Relaxed structures from a DFT study of interstitial Mn at the 90° Shockley partial in Si (Fd-3m)

They can include metastable forms and reference structures, such as a clean host or a free molecule. Learned potentials proposed many of the starting structures, and made any amorphous part.

The defect in the dipole's cell (MnSi576, charge +1, net moment 4 μB), relaxed in r2SCAN:
577
Lattice="18.8602 -18.9094 0.0129 21.0645 18.9094 -0.0214 0 0 15.3992" pbc="T T T"
Si 19.642 -16.151 0.016
Si 21.83 -15.349 0.018
Si 15.074 -12.991 0.011
Si 21.738 -12.992 0.013
Si 17.296 -12.2 0.015
Si 23.923 -12.164 0.012
Si 10.549 -9.862 0.014
Si 17.263 -9.836 0.012
Si 23.897 -9.823 0.009
Si 19.489 -9.053 0.011
Si 19.519 -6.693 0.012
Si 26.124 -6.704 0.001
Si 8.259 -5.885 0.008
Si 15.07 -5.897 0.005
Si 21.747 -5.904 0.01
Si 28.337 -5.941 0.023
Si 28.377 -3.598 0.025
Si 15.166 -3.532 0.004
Si 21.851 -3.545 0.011
Si 3.682 -2.759 0.018
Si 17.44 -2.758 0.005
Si 24.087 -2.754 0.003
Si 17.734 -0.409 0.013
Si 1.084 0.396 0.028
Si 19.971 0.396 -0.006
Si 20.256 2.745 0.006
Si 34.018 2.729 0.004
Si 7.339 2.788 0.001
Si 13.742 2.892 0.017
Si 29.326 3.444 0.026
Si 22.505 3.542 0.005
Si 15.951 3.602 0.008
Si 36.233 3.555 0
Si 29.36 5.838 0.011
Si 16.014 5.937 0.01
Si 22.615 5.9 0.004
Si 31.609 6.647 -0.008
Si 18.225 6.705 0.004
Si 24.859 6.677 0.005
Si 24.892 9.044 0.002
Si 11.642 9.06 -0.007
Si 18.249 9.051 0.005
Si 13.847 9.822 0.029
Si 20.456 9.844 -0.002
Si 27.127 9.827 0.012
Si 20.426 12.199 -0.006
Si 27.103 12.202 0
Si 16.024 12.927 -0.015
Si 22.633 12.992 -0.006
Si 22.54 15.35 -0.009
Si 18.11 16.129 -0.015
Si 30.588 -2.864 0.146
Si 3.35 -0.401 0.081
Si 7.628 0.426 0.07
Si 13.827 12.157 0.059
Si 13.346 0.61 0.263
Si 31.103 -0.609 0.573
Si 11.133 0.614 1.255
Si 33.38 -0.641 1.584
Si 11.719 -3.426 1.805
Si 10.576 2.865 1.76
Si 16.326 -16.145 1.938
Si 18.528 -15.345 1.942
Si 18.424 -12.989 1.937
Si 25.024 -12.961 1.923
Si 13.899 -12.253 1.935
Si 20.631 -12.199 1.936
Si 13.893 -9.861 1.928
Si 20.597 -9.843 1.933
Si 27.186 -9.821 1.908
Si 16.133 -9.063 1.938
Si 29.404 -9.098 1.929
Si 9.43 -9.042 1.94
Si 22.806 -9.045 1.935
Si 29.398 -6.777 1.936
Si 16.165 -6.687 1.941
Si 22.833 -6.695 1.934
Si 9.435 -6.638 1.928
Si 18.412 -5.91 1.938
Si 25.05 -5.914 1.928
Si 11.686 -5.825 1.868
Si 25.136 -3.563 1.932
Si 4.835 -3.537 1.947
Si 18.515 -3.546 1.941
Si 33.764 -2.927 1.918
Si 20.766 -2.754 1.931
Si 14.056 -2.703 1.908
Si 21.035 -0.402 1.913
Si 27.597 -0.44 1.901
Si 23.303 0.39 1.861
Si 37.71 0.404 1.908
Si 23.614 2.739 1.918
Si 4.076 2.759 1.933
Si 16.964 2.753 1.937
Si 32.735 3.394 1.922
Si 19.19 3.543 1.934
Si 25.907 3.492 1.912
Si 6.227 3.606 1.905
Si 12.71 3.727 1.922
Si 32.721 5.809 1.916
Si 19.296 5.898 1.929
Si 25.985 5.868 1.919
Si 12.733 6.034 1.932
Si 14.948 6.734 1.936
Si 21.519 6.694 1.928
Si 8.342 6.766 1.863
Si 28.266 9.027 1.935
Si 14.954 9.062 1.947
Si 21.556 9.054 1.926
Si 17.154 9.84 1.929
Si 23.78 9.843 1.925
Si 17.122 12.182 1.925
Si 23.757 12.207 1.922
Si 19.313 12.98 1.92
Si 25.98 13.006 1.925
Si 19.219 15.33 1.908
Si 21.401 16.139 1.914
Si 21.083 18.498 1.924
Si 31.591 -6.017 2.027
Si 27.355 -2.793 1.953
Si 7.058 -2.708 1.955
Si 14.527 -0.375 2.01
Si 4.48 0.412 2
Si 16.744 0.399 1.961
Si 30.385 2.666 2.005
Si 28.248 6.627 1.954
Si 31.575 -3.686 2.082
Si 6.793 -0.342 2.106
Si 29.794 0.365 2.23
Mn 31.758 -0.529 3.444
Si 11.232 -0.344 3.462
Si 34.297 0.353 3.678
Si 9.467 3.681 3.695
Si 26.094 -9.066 3.841
Si 12.775 -9.033 3.845
Si 12.791 -6.633 3.824
Si 10.658 -2.651 3.753
Si 24.27 -0.408 3.822
Si 36.596 -0.444 3.784
Si 1.104 0.404 3.843
Si 26.48 0.384 3.769
Si 33.984 2.713 3.826
Si 13.683 2.78 3.828
Si 22.518 3.539 3.844
Si 36.216 3.532 3.833
Si 22.626 5.902 3.847
Si 9.449 6.005 3.765
Si 24.873 6.682 3.842
Si 24.91 9.058 3.844
Si 20.416 12.189 3.847
Si 27.147 12.249 3.845
Si 22.622 12.981 3.845
Si 22.522 15.337 3.839
Si 18.12 16.123 3.836
Si 19.649 -16.147 3.867
Si 21.835 -15.342 3.869
Si 15.063 -13.01 3.856
Si 21.736 -12.992 3.862
Si 17.289 -12.216 3.86
Si 23.928 -12.193 3.858
Si 10.546 -9.871 3.86
Si 17.261 -9.851 3.858
Si 23.893 -9.849 3.856
Si 19.487 -9.064 3.858
Si 19.518 -6.704 3.857
Si 26.099 -6.736 3.853
Si 28.318 -6.029 3.86
Si 15.053 -5.872 3.863
Si 21.743 -5.909 3.857
Si 8.322 -5.806 3.862
Si 28.335 -3.713 3.865
Si 21.843 -3.554 3.853
Si 34.827 -3.626 3.878
Si 15.125 -3.495 3.87
Si 8.31 -3.391 3.853
Si 3.657 -2.769 3.862
Si 24.069 -2.763 3.85
Si 17.419 -2.745 3.867
Si 3.336 -0.409 3.868
Si 17.718 -0.396 3.922
Si 13.428 0.423 3.901
Si 19.988 0.394 3.873
Si 20.268 2.745 3.855
Si 26.976 2.704 3.875
Si 7.294 2.891 3.856
Si 15.9 3.55 3.858
Si 29.354 5.816 3.909
Si 15.992 5.902 3.86
Si 31.604 6.633 3.851
Si 18.207 6.683 3.853
Si 11.641 6.769 3.853
Si 18.238 9.033 3.85
Si 11.637 9.089 3.861
Si 13.856 9.81 3.879
Si 20.446 9.833 3.851
Si 27.149 9.857 3.852
Si 13.843 12.132 3.914
Si 16.023 12.942 3.86
Si 29.318 3.412 3.968
Si 30.489 -2.87 4.066
Si 7.704 0.601 4.122
Si 29.769 -0.621 4.715
Si 9.906 0.605 5.124
Si 27.557 -0.617 5.565
Si 10.444 2.849 5.628
Si 11.709 -3.436 5.738
Si 33.403 -0.455 5.706
Si 37.701 0.394 5.707
Si 8.356 6.746 5.715
Si 21.107 18.505 5.739
Si 16.301 -16.157 5.784
Si 18.51 -15.358 5.79
Si 18.412 -13 5.788
Si 25.023 -12.946 5.796
Si 13.938 -12.21 5.782
Si 20.622 -12.211 5.788
Si 20.585 -9.856 5.786
Si 13.913 -9.833 5.769
Si 27.194 -9.831 5.761
Si 16.149 -9.051 5.781
Si 22.794 -9.065 5.781
Si 29.399 -9.069 5.796
Si 9.428 -9.049 5.787
Si 16.178 -6.683 5.778
Si 22.811 -6.72 5.783
Si 29.398 -6.746 5.808
Si 9.433 -6.648 5.784
Si 25.022 -5.954 5.779
Si 18.423 -5.909 5.781
Si 11.68 -5.834 5.762
Si 4.819 -3.555 5.778
Si 18.529 -3.55 5.78
Si 25.073 -3.621 5.782
Si 27.284 -2.917 5.779
Si 20.778 -2.754 5.781
Si 33.722 -2.817 5.786
Si 7.028 -2.711 5.769
Si 14.016 -2.698 5.818
Si 21.054 -0.404 5.792
Si 4.319 0.406 5.819
Si 16.585 0.405 5.846
Si 23.291 0.404 5.775
Si 16.952 2.746 5.785
Si 4.08 2.77 5.781
Si 23.593 2.752 5.78
Si 19.186 3.536 5.777
Si 25.865 3.529 5.781
Si 32.85 3.504 5.786
Si 6.236 3.628 5.8
Si 12.657 3.581 5.755
Si 12.702 5.926 5.763
Si 19.294 5.895 5.777
Si 25.969 5.894 5.779
Si 32.78 5.88 5.771
Si 14.914 6.691 5.785
Si 21.521 6.685 5.773
Si 28.226 6.66 5.805
Si 14.937 9.03 5.8
Si 21.555 9.045 5.773
Si 28.258 9.046 5.783
Si 17.145 9.809 5.776
Si 23.78 9.831 5.771
Si 17.125 12.149 5.773
Si 23.752 12.195 5.767
Si 19.309 12.978 5.771
Si 25.972 12.99 5.768
Si 19.223 15.335 5.77
Si 21.408 16.142 5.764
Si 31.607 -6.021 5.854
Si 31.6 -3.703 5.924
Si 6.527 -0.377 5.881
Si 14.263 -0.336 5.947
Si 30.625 2.676 5.888
Si 31.203 0.372 6.246
Si 9.813 -0.376 7.308
Si 10.408 -2.683 7.595
Si 26.729 0.348 7.585
Si 34.511 0.371 7.603
Si 9.463 3.673 7.587
Si 9.44 5.996 7.641
Si 19.643 -16.152 7.715
Si 21.83 -15.349 7.717
Si 15.071 -12.998 7.712
Si 21.738 -12.992 7.712
Si 17.293 -12.204 7.714
Si 23.923 -12.163 7.712
Si 10.548 -9.865 7.714
Si 17.261 -9.839 7.711
Si 23.898 -9.822 7.709
Si 12.784 -9.054 7.696
Si 19.487 -9.055 7.711
Si 26.106 -9.041 7.687
Si 12.813 -6.668 7.673
Si 19.516 -6.695 7.712
Si 26.127 -6.701 7.703
Si 8.259 -5.885 7.707
Si 15.069 -5.898 7.705
Si 21.744 -5.906 7.71
Si 28.34 -5.934 7.726
Si 28.389 -3.588 7.738
Si 34.822 -3.647 7.692
Si 8.185 -3.512 7.697
Si 15.166 -3.532 7.704
Si 21.846 -3.547 7.71
Si 3.682 -2.76 7.717
Si 17.44 -2.758 7.705
Si 24.081 -2.757 7.706
Si 17.734 -0.409 7.714
Si 24.421 -0.413 7.653
Si 36.721 -0.418 7.657
Si 1.086 0.395 7.725
Si 19.972 0.396 7.697
Si 20.256 2.745 7.706
Si 27.012 2.703 7.672
Si 34.013 2.706 7.711
Si 7.339 2.788 7.7
Si 13.742 2.892 7.717
Si 29.324 3.432 7.747
Si 22.505 3.542 7.707
Si 36.225 3.546 7.701
Si 15.951 3.602 7.707
Si 29.359 5.83 7.718
Si 16.014 5.937 7.71
Si 22.615 5.9 7.704
Si 31.607 6.642 7.696
Si 11.645 6.736 7.683
Si 18.225 6.706 7.703
Si 24.859 6.677 7.706
Si 24.892 9.043 7.702
Si 11.643 9.059 7.692
Si 18.249 9.051 7.705
Si 13.851 9.814 7.729
Si 20.456 9.844 7.698
Si 27.127 9.825 7.71
Si 20.425 12.199 7.696
Si 27.103 12.201 7.698
Si 16.025 12.928 7.69
Si 22.633 12.991 7.693
Si 22.54 15.35 7.691
Si 18.112 16.128 7.69
Si 3.351 -0.401 7.777
Si 7.629 0.425 7.77
Si 13.832 12.145 7.767
Si 30.605 -2.856 7.867
Si 13.347 0.61 7.963
Si 31.16 -0.624 8.412
Si 11.133 0.614 8.954
Si 33.361 -0.618 9.375
Si 11.719 -3.426 9.505
Si 10.576 2.865 9.459
Si 16.327 -16.147 9.637
Si 18.528 -15.345 9.641
Si 18.424 -12.989 9.636
Si 25.023 -12.962 9.622
Si 13.897 -12.255 9.635
Si 20.631 -12.199 9.635
Si 13.893 -9.863 9.627
Si 20.597 -9.844 9.632
Si 27.186 -9.823 9.608
Si 16.133 -9.064 9.638
Si 29.404 -9.1 9.627
Si 9.43 -9.041 9.64
Si 22.805 -9.045 9.635
Si 29.4 -6.781 9.636
Si 16.165 -6.688 9.64
Si 22.832 -6.695 9.633
Si 9.435 -6.637 9.628
Si 18.412 -5.91 9.638
Si 25.048 -5.913 9.628
Si 11.687 -5.825 9.567
Si 25.137 -3.562 9.631
Si 4.835 -3.537 9.646
Si 18.515 -3.546 9.641
Si 33.756 -2.909 9.631
Si 20.765 -2.754 9.633
Si 14.056 -2.703 9.608
Si 21.035 -0.403 9.619
Si 27.607 -0.435 9.599
Si 23.302 0.391 9.577
Si 37.714 0.402 9.605
Si 23.614 2.739 9.621
Si 4.075 2.758 9.632
Si 16.964 2.753 9.637
Si 32.731 3.386 9.627
Si 19.19 3.543 9.634
Si 25.906 3.494 9.621
Si 6.226 3.605 9.604
Si 12.71 3.727 9.621
Si 32.721 5.802 9.617
Si 19.296 5.898 9.629
Si 25.984 5.87 9.622
Si 12.734 6.034 9.631
Si 14.949 6.732 9.636
Si 21.519 6.694 9.628
Si 8.341 6.764 9.562
Si 28.266 9.03 9.634
Si 14.956 9.058 9.649
Si 21.555 9.054 9.626
Si 17.154 9.84 9.63
Si 23.78 9.843 9.624
Si 17.122 12.182 9.629
Si 23.757 12.208 9.622
Si 19.313 12.983 9.622
Si 25.979 13.006 9.623
Si 19.218 15.333 9.615
Si 21.401 16.14 9.614
Si 21.084 18.498 9.619
Si 31.594 -6.02 9.725
Si 27.353 -2.79 9.662
Si 7.058 -2.708 9.654
Si 14.527 -0.375 9.71
Si 4.479 0.412 9.698
Si 16.744 0.399 9.662
Si 30.382 2.646 9.728
Si 28.247 6.63 9.656
Si 31.581 -3.697 9.797
Si 6.792 -0.342 9.805
Si 29.801 0.343 10.029
Si 11.231 -0.344 11.161
Si 34.285 0.345 11.367
Si 9.467 3.68 11.394
Si 26.088 -9.073 11.54
Si 12.776 -9.031 11.544
Si 12.792 -6.632 11.523
Si 10.658 -2.65 11.452
Si 24.292 -0.407 11.529
Si 36.584 -0.42 11.479
Si 1.102 0.403 11.541
Si 26.511 0.369 11.489
Si 33.993 2.708 11.52
Si 13.683 2.78 11.528
Si 22.519 3.539 11.547
Si 36.216 3.535 11.531
Si 22.626 5.902 11.548
Si 9.449 6.005 11.464
Si 31.607 6.637 11.549
Si 24.872 6.684 11.544
Si 24.909 9.059 11.545
Si 20.416 12.19 11.547
Si 27.146 12.252 11.544
Si 22.622 12.982 11.544
Si 22.522 15.338 11.539
Si 18.115 16.141 11.536
Si 19.648 -16.148 11.566
Si 21.834 -15.344 11.568
Si 15.068 -13.009 11.554
Si 21.734 -12.994 11.561
Si 17.291 -12.213 11.559
Si 23.926 -12.197 11.557
Si 10.547 -9.869 11.559
Si 23.889 -9.854 11.556
Si 17.263 -9.849 11.557
Si 19.488 -9.062 11.557
Si 19.52 -6.702 11.557
Si 26.091 -6.746 11.552
Si 28.306 -6.045 11.556
Si 15.054 -5.871 11.563
Si 21.744 -5.907 11.557
Si 8.322 -5.805 11.562
Si 28.33 -3.738 11.565
Si 21.846 -3.552 11.553
Si 34.826 -3.621 11.579
Si 15.126 -3.494 11.57
Si 8.31 -3.39 11.552
Si 3.657 -2.769 11.562
Si 24.072 -2.761 11.551
Si 17.419 -2.745 11.568
Si 3.334 -0.409 11.567
Si 17.718 -0.396 11.624
Si 13.428 0.423 11.601
Si 19.988 0.394 11.577
Si 20.268 2.745 11.556
Si 26.982 2.698 11.578
Si 7.293 2.89 11.555
Si 15.899 3.551 11.558
Si 29.354 5.826 11.61
Si 15.991 5.902 11.561
Si 18.207 6.683 11.553
Si 11.641 6.769 11.552
Si 18.239 9.032 11.55
Si 11.638 9.089 11.559
Si 13.856 9.809 11.579
Si 20.446 9.834 11.551
Si 27.148 9.86 11.551
Si 13.844 12.13 11.611
Si 16.022 12.947 11.562
Si 30.464 -2.875 11.725
Si 29.317 3.428 11.67
Si 7.702 0.6 11.822
Si 29.902 -0.625 12.226
Si 9.905 0.605 12.823
Si 27.695 -0.617 13.236
Si 10.443 2.849 13.328
Si 11.709 -3.436 13.438
Si 33.429 -0.434 13.383
Si 37.705 0.397 13.4
Si 8.356 6.745 13.414
Si 21.108 18.506 13.441
Si 16.304 -16.154 13.481
Si 18.511 -15.356 13.489
Si 18.414 -12.998 13.487
Si 25.022 -12.947 13.495
Si 13.944 -12.203 13.479
Si 20.623 -12.209 13.487
Si 20.587 -9.854 13.486
Si 13.916 -9.828 13.468
Si 27.193 -9.832 13.46
Si 22.795 -9.063 13.48
Si 29.399 -9.07 13.495
Si 9.429 -9.047 13.486
Si 16.152 -9.047 13.48
Si 16.181 -6.681 13.477
Si 22.815 -6.716 13.483
Si 29.396 -6.748 13.502
Si 9.433 -6.646 13.483
Si 31.602 -6.01 13.542
Si 18.425 -5.907 13.481
Si 25.025 -5.947 13.476
Si 11.68 -5.833 13.461
Si 4.82 -3.554 13.478
Si 25.085 -3.612 13.48
Si 18.531 -3.549 13.48
Si 27.294 -2.899 13.467
Si 20.781 -2.753 13.481
Si 33.705 -2.799 13.476
Si 7.028 -2.711 13.469
Si 14.016 -2.697 13.518
Si 21.062 -0.404 13.493
Si 4.316 0.405 13.519
Si 16.583 0.405 13.546
Si 23.301 0.402 13.476
Si 16.951 2.746 13.485
Si 4.079 2.77 13.481
Si 23.597 2.751 13.481
Si 19.185 3.536 13.477
Si 25.87 3.527 13.48
Si 32.86 3.518 13.473
Si 6.235 3.627 13.5
Si 12.656 3.581 13.455
Si 12.701 5.926 13.463
Si 19.294 5.895 13.477
Si 25.97 5.893 13.478
Si 32.787 5.89 13.468
Si 14.914 6.692 13.486
Si 21.521 6.685 13.473
Si 28.224 6.669 13.502
Si 14.936 9.032 13.502
Si 21.556 9.045 13.472
Si 28.257 9.053 13.482
Si 17.145 9.807 13.476
Si 23.78 9.832 13.471
Si 17.126 12.148 13.469
Si 23.752 12.197 13.466
Si 19.308 12.982 13.47
Si 25.973 12.991 13.468
Si 19.222 15.339 13.462
Si 21.408 16.143 13.465
Si 31.582 -3.688 13.593
Si 6.525 -0.377 13.582
Si 14.261 -0.336 13.647
Si 30.637 2.692 13.572
Si 31.259 0.391 13.814
Si 9.812 -0.375 15.008
Si 26.775 0.332 15.248
Si 10.408 -2.683 15.295
Si 24.449 -0.412 15.346
Si 34.534 0.404 15.256
Si 9.463 3.674 15.287
Si 9.44 5.996 15.341
Si 12.785 -9.052 15.395
Si 26.105 -9.043 15.386
Si 12.814 -6.667 15.373
Si 34.82 -3.649 15.365
Si 8.185 -3.512 15.397
Si 36.732 -0.415 15.356
Si 27.022 2.694 15.366
Si 11.645 6.738 15.384
